Simulation summary

We ran r²SCAN+rVV10 on rescaled r²SCAN geometries on F at a vacancy trap on the Ti sublattice of hexagonal TiB2 (P6/mmm) (F coordinated by 1 B) (remark: not checked against measurements) and found that its binding energy of interstitial F to the vacancy (positive if they attract, without zero-point energy) is 3.08 eV and its binding energy of interstitial F to the vacancy (positive if they attract, with zero-point energy from r2SCAN) is 3.11 eV.

When F at a vacancy trap on the Mo sublattice of hexagonal MoC (P-6m2) (F environment: 5 Mo + 4 C, off-lattice host C) is calculated with PBEsol on rescaled r²SCAN geometries (remark: not checked against measurements), the binding energy of interstitial F to the vacancy (positive if they attract, without zero-point energy) is 3.85 eV and the binding energy of interstitial F to the vacancy (positive if they attract, with zero-point energy from r2SCAN) is 3.87 eV.

When F trapped at a vacancy of Mo in MoSi2 (I4/mmm) (F next to 1 Si) is calculated with RPBE on rescaled r²SCAN geometries (remark: not checked against measurements), the binding energy of interstitial F to the vacancy (positive if they attract, without zero-point energy) is 4.12 eV and the binding energy of interstitial F to the vacancy (positive if they attract, with zero-point energy from r2SCAN) is 4.13 eV.

We ran r²SCAN+rVV10 on rescaled r²SCAN geometries on F trapped at a vacancy of C in WC (P-6m2) (F next to 6 W and 8 C) (remark: not checked against measurements) and found that its binding energy of interstitial F to the vacancy (positive if they attract, without zero-point energy) is 4.54 eV and its binding energy of interstitial F to the vacancy (positive if they attract, with zero-point energy from r2SCAN) is 4.60 eV.

We ran DFT (r2SCAN) on F trapped at a vacancy of V in VSi2 (P6222) (F next to 3 Si) (remark: not checked against measurements) and found that its binding energy of interstitial F to the vacancy (positive if they attract, without zero-point energy) is 2.68 eV and its binding energy of interstitial F to the vacancy (positive if they attract, with zero-point energy) is 2.70 eV.

We ran PBEsol on rescaled r²SCAN geometries on F at a vacancy trap on the Zr sublattice of hexagonal ZrB2 (P6/mmm) (F coordinated by 1 B) (remark: not checked against measurements) and found that its binding energy of interstitial F to the vacancy (positive if they attract, without zero-point energy) is 3.30 eV and its binding energy of interstitial F to the vacancy (positive if they attract, with zero-point energy from r2SCAN) is 3.33 eV.